Calculated properties

| Compound | Symmetry | System | Functional | Remark | Surface energy per unit area [J m⁻²] |
|---|---|---|---|---|---|
| Li2SnN2 | P-3m1 | (11-20) surface, 8.1 Å film | PET-MAD-S 1.6 (machine-learned potential) | - | 1.57 |
| GeSiO4 | P2/c, no. 13 | (001) surface plane, film thickness 9.3 Å | r2SCAN | doubtful: it includes the strain energy of another functional's geometry | 1.51 |